Computed values

bismuthinite (Bi2S3) (space group Pnma)
functional: HSE06+D3(BJ)
theoretical band gap: 2.0 eV
experiment: band gap 1.3 eV (direct)

tetragonal Co2FeNi (space group No. 119)
functional: TM
theoretical band gap: 0.0 eV